According to transition-state theory on rev-vdW-DF2//r2SCAN+rVV10, the reaction [C4H7O2]* + Hf(NMe2)4 → NMe2* + [C4H7O2]Hf(NMe2)3* (Hf(NMe2)4 = tetrakis(dimethylamido)hafnium) at a full inhibitor layer of butanoic acid (bound by nPrCOOH + OH* → C4H7O2* + H2O; 5.0 per nm²) on amorphous HfO₂ surface with an OH density of 6.7 nm⁻² (in-plane cell area 1.19 nm², pressure of the gas 10 Pa) (remark: not checked against measurements; from a constrained structure, not a true saddle; one patch of a glass that a learned potential made; with estimated vibrations) has a Arrhenius activation energy of the reaction from the adsorbed state (250 °C) of 3.61 eV, a log10 of the rate constant of the reaction from the adsorbed state in s⁻¹ (250 °C) of -27.3 and a log10 of the reaction probability per collision (250 °C) of -41.5. According to transition-state theory on r2SCAN+rVV10, the reaction CoCp2 → C10H9Co* + H* (by C-H scission; CoCp2 = bis(cyclopentadienyl)cobalt) at a full inhibitor layer of acetic acid (bound by AcOH → C2H3O2* + ½ H2; 7.6 per nm²), less one molecule per cell, on clean Ru(0001) (in-plane cell area 1.57 nm², pressure of the gas 10 Pa) (remark: not checked against measurements; assumes that the H is carried off; with estimated vibrations) has a log10 of the net rate per site in s⁻¹, ignoring competing reactions (150 °C) of -18.1, a log10 of the net rate per site in s⁻¹, ignoring competing reactions (250 °C) of -14.9 and a log10 of the net rate per site in s⁻¹, ignoring competing reactions (350 °C) of -12.7. According to optB88-vdW//r2SCAN+rVV10, the reaction O-[C3H9Si]* + Mn(iPr-amd)2 → O-Mn(iPr-amd)* + [C3H9Si]iPr-amd (Mn(iPr-amd)2 = bis(N,N'-diisopropylacetamidinato)manganese) at a full inhibitor layer of (dimethylamino)trimethylsilane (bound by SiMe3(NMe2) + H* → SiC3H9* + C2H7N; 0.7 per nm²) on SiOCH, modeled as methylated amorphous SiO₂ with 2.8 Si-CH₃ and 1.4 OH per nm² (in-plane cell area 1.45 nm²) (remark: not checked against measurements; one patch of a glass that a learned potential made; the slab may have a lower form) has a transition-state energy (relative to the separated reactants) of 0.80 eV, an activation barrier (from the adsorbed state) of 2.21 eV, a reaction energy (from the separated reactants to the adsorbed products) of -0.57 eV and a reaction energy (from the separated reactants to the separated products) of 1.03 eV. At the r2SCAN+rVV10 level, the reaction MoCl5 → MoCl4* + Cl* at a full inhibitor layer of phenylphosphonic acid (bound by PhPO3H2 → PC6H6O3* + ½ H2; 2.0 per nm²) on clean W(110) (in-plane cell area 1.48 nm²) (remark: not checked against measurements) shows a reaction energy (from the separated reactants to the adsorbed products) of -2.52 eV. At the rev-vdW-DF2//r2SCAN+rVV10 level, the reaction [C4H9S]* + HfCp2Me2 → Me* + [C4H9S]Hf(C5H5)2Me (HfCp2Me2 = bis(cyclopentadienyl)dimethylhafnium) at a full inhibitor layer of butanethiol (bound by BuSH → C4H9S* + ½ H2; 6.1 per nm²), less one molecule per cell, on bare Cu(111) (1.48 nm² cell) (remark: not checked against measurements; a structure isn't fully relaxed; from a constrained structure, not a true saddle) shows a transition-state energy (relative to the separated reactants) of 3.54 eV and an activation barrier (from the adsorbed state) of 4.04 eV. At the transition-state theory on optB88-vdW//r2SCAN+rVV10 level, the reaction O-H* + Ru(PhEt)(Et-chd) → O-Ru(PhEt)(Et-chd·H)* (Ru(PhEt)(Et-chd) = (1-ethyl-1,4-cyclohexadiene)(ethylbenzene)ruthenium) on TiN(111) + 1 ML O (next-layer N sites) + 1/3 ML H (on O) (in-plane cell area 0.93 nm², pressure of the gas 10 Pa) (remark: r2SCAN+rVV10 missed its lab check on sticking probabilities; a higher saddle may lie on the way; crowded by its periodic images; the product can fall back, so it assumes a further step that takes 1 s; with estimated vibrations) shows a log10 of the net rate per site in s⁻¹, ignoring competing reactions (150 °C) of -11.3, a log10 of the net rate per site in s⁻¹, ignoring competing reactions (250 °C) of -10.0, a log10 of the net rate per site in s⁻¹, ignoring competing reactions (350 °C) of -10.9 and a log10 of the net rate per site in s⁻¹, ignoring competing reactions (450 °C) of -11.7. According to optB88-vdW//r2SCAN+rVV10, the reaction [C6H5N]H* + Ru(EtCp)2 → [C6H5N]Ru(EtCp)* + EtCpH (Ru(EtCp)2 = bis(ethylcyclopentadienyl)ruthenium) at a full inhibitor layer of aniline (bound by aniline → C6H6N* + H*; 2.7 per nm²), less one molecule per cell, on bare amorphous Al2O3 (1.11 nm² cell) (remark: not checked against measurements; one patch of a glass that a learned potential made) has a transition-state energy (relative to the separated reactants) of 2.07 eV, a reaction energy (from the separated reactants to the adsorbed products) of 0.74 eV and a reaction energy (from the separated reactants to the separated products) of 1.62 eV. According to transition-state theory on r2SCAN+rVV10, the reaction [C4H9S]* + MoO2Cl2 → Cl* + [C4H9S]MoO2Cl at a full inhibitor layer of butanethiol (bound by BuSH + OH* → C4H9S* + H2O; 5.8 per nm²) on OH-terminated hexagonal La₂O₃(0001) at a coverage of 10.0 OH nm⁻² (in-plane cell area 1.20 nm², pressure of the gas 10 Pa) (remark: not checked against measurements; from a constrained structure, not a true saddle; in the adsorbed product the ligand only bridges to the surface; other bonds change too; the constraint may raise the top; the slab has a lower form; the surface has many forms, and lower ones may exist; with estimated vibrations) has a log10 of the reverse rate constant in s⁻¹ (400 °C) of 10.1. According to transition-state theory on optB88-vdW//r2SCAN+rVV10, the reaction Ta(NtBu)(NMe2)3 → Ta(NtBu)(NMe2)2* + NMe2* (Ta(NtBu)(NMe2)3 = (tert-butylimido)tris(dimethylamido)tantalum) at a full inhibitor layer of aniline (bound by aniline → C6H6N* + ½ H2; 2.6 per nm²), less one molecule per cell, on bare Mo(110) (1.54 nm² cell, gas at 10 Pa) (remark: not checked against measurements; from a constrained structure, not a true saddle; with estimated vibrations) has a log10 of the reverse rate constant in s⁻¹ (250 °C) of 2.2.